[PET-OMat-S (machine-learned potential)] AgCu3 in R-3m, (11-20) surface, 5.3 Å film: surface energy = 1.23 J/m²
[r2SCAN+rVV10] monoclinic Fe3Si4 in #12, (010) slab, 3.6 Å slab: surface energy = 1.92 J/m²